Calculated properties

formula	symmetry	case	functional	remark	result
amorphous In-Ga-Zn oxide (In:Ga:Zn = 2:1:3)	-	O atom (bonded to 1 In and 3 Zn at 1.92 to 2.27 Å), defect-free, quenched sample 1	r2SCAN with semicore states	such values missed their lab check; a learned potential made the glass	quadrupole coupling C_Q of ¹⁷O -1.57 MHz
indium-doped AlN, rocksalt phase, doping level 41.7% of cation sites	-	0 GPa, Al28In20N48 quasirandom supercell, single configuration	DFT (r2SCAN)	not checked against measurements	lattice constant a 4.361 Å
Ag	Fm-3m	freestanding [110]-oriented nanowire, 2.04 nm in diameter,, 55 atoms per unit cell	DFT (r2SCAN)	not checked against measurements	excess energy over the bulk crystal (0 K) 0.213 eV/atom; excess energy per nominal surface area (0 K) 1.01 J/m²
bare Mo(110) surface relative to amorphous SiO2 with 4.1 OH nm⁻²	-	initial uptake of bis(ethylbenzene)molybdenum after the inhibitor 3-hexyne (100 Pa; a layer with a one-molecule gap in each cell wherever it stays), precursor pressure of 10 Pa	transition-state theory on r2SCAN+rVV10 (no better than guessing on published processes)	this method missed its lab check on sticking probabilities; first steps on ideal surfaces, not a film's selectivity; one patch of a glass that a learned potential made; the limits are for a further step that takes 1 s or no time; the slab has a lower form; this approach missed its lab check on selectivity; uptake on Mo(110) is rough; uptake on SiO2 is rough	lower limit of log10 of the uptake rate on Mo(110) over that on SiO2 (150 °C) 3.3; lower limit of log10 of the uptake rate on Mo(110) over that on SiO2 (250 °C) 2.6; lower limit of log10 of the uptake rate on Mo(110) over that on SiO2 (350 °C) 2.2; upper limit of log10 of the uptake rate on Mo(110) over that on SiO2 (150 °C) 4.8; upper limit of log10 of the uptake rate on Mo(110) over that on SiO2 (250 °C) 6.5; upper limit of log10 of the uptake rate on Mo(110) over that on SiO2 (350 °C) 7.6
amorphous HfO2 with 1.7 F per nm² put in place of OH, relative to a starting surface with 6.7 OH per nm²	-	reaction OH(surface) + 1/2 F2(g) → F(surface) + 1/2 O2(g) + 1/2 H2(g), A = 1.20 nm² per surface cell	r2SCAN+rVV10	not checked against measurements; one patch of a glass that a learned potential made	mean reaction energy (from zero up to this coverage) -0.95 eV
(0001)-oriented β-Si3N4 with 6.0 NH2 and 6.0 NH surface species per nm²	-	band of the symmetric C-H stretch of CH3 bonded to N (one mode per cell) at the reacting site after the step N-H* + SiMe2(NMe2)2 → N-SiMe(NMe2)2* + CH4, A_cell = 1.5 nm²	rev-vdW-DF2	such values missed their lab check in r2SCAN+rVV10; the product may have lower forms	harmonic wavenumber 2852 cm-1
isolated S⁰–Rb⁰ atom pair	-	lowest state found, referenced to the free atoms	scalar-relativistic r2SCAN	not checked against measurements	interaction energy (1.1 Å apart) 80.96 eV; interaction energy (1.2 Å apart) 53.15 eV; interaction energy (1.3 Å apart) 35.02 eV; interaction energy (1.4 Å apart) 23.32 eV; interaction energy (1.5 Å apart) 15.81 eV; interaction energy (1.6 Å apart) 10.49 eV
the gas-phase dissociation CH2(SiCl3)2⁺ → SiCl3CHSiCl3⁺ (rearranged) + H	-	parent molecule: bis(trichlorosilyl)methane	ωB97M-V//ωB97X-D3(BJ)	not checked against measurements	dissociation energy at 0 K 2.36 eV
2H-AlN	-	Hf_i defect, in the most stable geometry along its diffusion pathway	DFT (PBEsol)	a rival form or path lies close; not checked against measurements	lowest principal value of the elastic dipole (positive if it expands the crystal) (charge +2, Fermi level at the valence band top) 21.0 eV; middle principal value of the elastic dipole (positive if it expands the crystal) (charge +2, Fermi level at the valence band top) 21.5 eV; highest principal value of the elastic dipole (positive if it expands the crystal) (charge +2, Fermi level at the valence band top) 40.9 eV
amorphous SiOCN with 11 at.% H (Si40O40N18C10H14 model)	-	reaction Si-N + NH3 → Si-NH2 + H-N of one molecule with one Si-N bond, at one 1.8 Å bond between the attacked Si (bonded to 1 O, 2 N, 1 C) and the leaving N (bonded to 3 Si, at 111° and 131° to the bond), selected for its low transition state	r2SCAN on r2SCAN+rVV10 geometries	barely checked against measurements; the glass is a bond-switching model; probably about 0.2 eV too low, to judge by coupled cluster on molecules	transition-state energy (relative to the free gas and the empty glass) 0.60 eV
reaction SbOCl3(g) + e⁻ → SbCl3(g) + O⁻(g)	-	-	B2GP-PLYP-D3(BJ)//ωB97X-D3(BJ)	not checked against measurements	thermochemical threshold energy at 0 K 0.91 eV
bare m-ZrO2(-111) surface	-	surface Zr atom (bonded to 6 O, and to N of the adsorbate; 0.8 Å below the adsorbate-free surface's top heavy atom; one of 2 alike) beside intact adsorbed Hf(NEtMe)4, adsorbate coverage of 0.75 per nm²	r2SCAN on r2SCAN+rVV10 geometries	-	Bader charge of Zr (ground state) 2.62 e; Bader charge of Zr (with the core hole, counting its charge) 2.64 e; range of the initial-state Zr 3d5/2 shifts over the like atoms (highest less lowest) 0.18 eV
4H-SiC	P63mc	Fe_Si defect, 4H polytype, charge +1, spin 3/2, on the hexagonal site of Si, about C3v symmetry, nucleus: C with 4 Si at 1.88 to 1.90 Å, 4.77 Å from the atom with the most spin, mean of 3 alike	r2SCAN on HSE06 geometries	the ground state is unsure; in a test radical the isotropic part was over 25% off the all-electron value	isotropic ¹³C hyperfine coupling a 2.35 MHz; axial ¹³C hyperfine coupling b (A∥ = a + 2b) -0.21 MHz
interstitial Ru in amorphous Ti47N33O20	-	seeded in the largest open-volume sites and relaxed, site-averaged	DFT (r2SCAN)	a learned potential made the glass	Bader charge of Ru (at rest) -0.36 e; Bader volume of Ru (at rest) 19.0 Å³; magnetic moment of Ru (at rest) 0.0 μB; distance from Ru to its nearest atom (at rest) 2.03 Å
2L HfSe2 with antiparallel AbC-AcB stacking order	-	under -2% biaxial strain, stacking listed bottom to top, anions in uppercase	rev-vdW-DF2 with spin-orbit coupling	not checked against measurements; rough, as the gap is nearly or fully closed	mean electrostatic potential at the upper layer's atoms minus the lower's 4.6 mV
IrH(PF3)4 on the (111) surface of iridium	-	-	optB88-vdW//rev-vdW-DF2	the same calculation in rev-vdW-DF2 missed its lab check on binding energies; some starts fell apart, so it may be short-lived	harmonic free energy of adsorption at 10 Pa (200 °C) 0.50 eV; harmonic free energy of adsorption at 10 Pa (300 °C) 0.78 eV; harmonic free energy of adsorption at 10 Pa (400 °C) 1.06 eV
D023-Ga3Zr	-	r2SCAN lattice parameters and atomic positions	LAK	-	ballistic conductance per area (across the (001) plane) 0.291 ×10¹⁵ S/m²; ballistic conductance per area (across the (100) plane) 0.447 ×10¹⁵ S/m²; ballistic conductance per area (across the (110) plane) 0.451 ×10¹⁵ S/m²; ballistic conductance per area (across the (101) plane) 0.444 ×10¹⁵ S/m²; ballistic conductance per area (across the (111) plane) 0.448 ×10¹⁵ S/m²
individual N2 molecule on an unsupported graphene monolayer containing a single-ring six-vacancy cluster with 6 N_C substitutions on its rim	-	-	transition-state theory on rev-vdW-DF2 on r2SCAN+rVV10 geometries	not checked against measurements; rough, by a factor of ten or more; no tunnelling	log10 of the rate of crossing the barrier through the sheet in s⁻¹ (per opening, from the gas at 1 bar, 25 °C) -2.4; log10 of the rate of crossing the barrier through the sheet in s⁻¹ (per opening, from the gas at 1 bar, 400 °C) 2.1
[Hf(H3SiO4)(OH)4(H2O)]- (solvent: water)	-	octahedral, singlet, ligand bound by 1 O, protonated at O ×3; ligand, in any protonation state: silicate	B3LYP-D4/C-PCM with no outer waters	-	highest harmonic wavenumber 3841 cm-1
bare α-Al2O3(0001)	-	Hf atom (in HfI3; bonded to 3 I, and to 3 O of the surface) of reacted HfI4 (split into HfI3 (on Al and O) and I (on Al)), coverage 0.73 per nm²	HSE06 ΔSCF on r2SCAN+rVV10 geometries	its lab check passed, but had no case like this; its calibration, in a metal, may not carry over; other products may be lower; less sure, as electrons probably drifted into a level that the hole pulls down; less sure for a transition metal in a compound	core-level Hf 4f7/2 binding energy (from the vacuum level of the adsorbate-free surface, calibrated to one measured line) 22.87 eV
bare Co(0001)	-	gain peak (mostly the antisymmetric deformation of CH3 bonded to C) in the infrared difference spectrum (after less before, reacting groups only, field normal to the surface, 20 cm-1 line width) of the step EtSH → SEt* + H* (EtSH dissociates at a bond to H), 0.8 nm² cell	r2SCAN+rVV10	such values missed their lab check in r2SCAN+rVV10; the product may have lower forms	harmonic wavenumber 1468 cm-1
interstitial H in amorphous In-Ga-Zn oxide (In:Ga:Zn = 2:3:1)	-	mean over sites	DD-PBE0 + transition-state theory with r2SCAN prefactors	a learned potential made the glass; not checked against measurements	log10 of the lowest-barrier hop's rate per second (charge +1, the proton moves to another O, at 100 °C) 5.3; log10 of the lowest-barrier hop's rate per second (charge +1, the proton moves to another O, at 250 °C) 7.5; log10 of the lowest-barrier hop's rate per second (charge +1, the proton moves to another O, at 400 °C) 8.6
O_i in amorphous In2O3	-	at a site where it relaxes in charge state 0 to a peroxide ion, with O–In bonds of 2.17, 2.46 and 2.46 Å on one O and 2.12 and 2.22 Å on the other	DFT (r2SCAN)	a learned potential made the glass; not checked against measurements, and a related check on crystals missed; a single hole may be bound too weakly; one site in one model; includes a lasting rearrangement of the glass	transition level below conduction band (0/-1) 0.20 eV; transition level below conduction band (-1/-2) 0.52 eV; transition level above valence band (0/-1) 0.88 eV; transition level above valence band (-1/-2) 0.56 eV
isolated slab with 6 metal-atom layers built from bulk P21/c Hf0.5Zr0.5O2 in the (010) orientation	-	Hf and Zr on alternating planes, each surface covered with 1 H2O per 27 Å² cell	r2SCAN+rVV10	not checked against measurements; sensitive to the arrangement of H	spacing between cation layers 1 and 2 (counted from the face with the higher vacuum level) 2.604 Å; spacing between cation layers 2 and 3 (counted from the face with the higher vacuum level) 2.612 Å; spacing between cation layers 3 and 4 (counted from the face with the higher vacuum level) 2.601 Å; spacing between cation layers 4 and 5 (counted from the face with the higher vacuum level) 2.612 Å; spacing between cation layers 5 and 6 (counted from the face with the higher vacuum level) 2.605 Å